DFT results

Task: estimate the PBEsol result for a neutral germanium antisite on the silicon site (next to 3 Ge and 1 Si) in SnGe₈Si₃ in Cm (24-atom cell, chemical potentials of the pure elements) (remark: doubtful: it relaxed to a cell whose proportions differ from the given one's by over 8%).
Answer: formation energy -0.02 eV

Q: What does PET-MAD-S 1.6 (machine-learned potential) give for a RbNaO(100) slab in P4/nmm (d_slab = 8.1 Å)?
A: The surface formation energy is 0.38 J m⁻².

Task: estimate the HSE06 result for rubidium-site cesium in RbK₂TeH in P4/mmm (12.5% Cs-doped).
Answer: lattice parameter a 5.437 Å, unit cell dimension c 5.558 Å, doped-site bond distance d_avg, averaged over the 2 nearest neighbours 2.867 Å and per-atom volume change ΔV/V_0 1.027 %

Task: estimate the r2SCAN result for TiNb₃MoNi in I4/mmm.
Answer: mass per unit volume 8.265 g/cc, avg. NN distance r_NN 2.727 Å, lattice parameter a 4.522 Å, unit cell dimension c 18.91 Å, mean nearest-neighbour (NN) distance of titanium for a coordination number of 14 2.928 Å and mean nearest-neighbour (NN) distance of niobium for a coordination number of 14 2.950 Å

Task: estimate the PBEsol result for a neutral vacant sulfur site in Zn₄STe₃ in Amm2 (32-atom cell, chemical potentials of the pure elements).
Answer: formation energy 3.55 eV

Q: What does SevenNet-0 (machine-learned potential) give for a neutral P vacancy (next to 1 Ga and 3 In) in In2Ga4P3Sb3 in P3m1 (48-atom cell, from the pure elements)?
A: The formation energy is 1.64 eV.

Q: What does HSE06 give for AuCu3-type TbTl₃ (remark: not the ground state)?
A: The DOS within ~0.2 eV of E_F is 1.530 states/eV per atom, the degree of spin polarisation around E_F is -77.59 % and the largest local spin magnetic moment μ_spin is 6.117 Bohr magnetons.

Q: What does r2SCAN give for the (110) surface of RbKNaSb in F-43m (11.5 Å film)?
A: The E_vac − E_CBM is 1.90 eV.

Task: estimate the r2SCAN+D3(BJ) result for PtPdS₄ in C2/m.
Answer: lattice parameter a 11.13 Å, lattice parameter b 3.517 Å, unit cell dimension c 6.088 Å, mass per unit volume 6.092 g/cc, avg. NN distance r_NN 2.381 Å and interaxial angle β in the conventional cell 100.5 degrees

Q: What does r2SCAN give for Sb substituting for Sn in RbSn2Cl5 in Fmmm (1 in 8)?
A: The substitutional energy is 1.63 eV.

Task: estimate the HSE06 result for Y₇Pd₂S₂ in Imm2.
Answer: theoretical band-gap energy 0.00 eV

Task: estimate the TM result for cubic NbC.
Answer: DOS within ~0.4 eV of E_F 0.368 states/eV per atom

Task: estimate the BEEF-vdW result for Ru₈SiGe₃ in Pm.
Answer: ΔE_f -0.16 eV atom⁻¹

Task: estimate the MS1 result for a HgPbO₃(11-20) slab in R-3 (d_slab = 11.6 Å) (remark: doubtful: it includes the strain energy of another functional's geometry).
Answer: surface formation energy 0.59 J m⁻²

Task: estimate the r2SCANh result for AgBiW2O8 in C2/m.
Answer: theoretical band-gap energy 3.75 eV

Q: What does TM give for a K₂CaSn₂S₄(100) slab in C2/m (d_slab = 13.0 Å)?
A: The theoretical band-gap energy is 1.25 eV.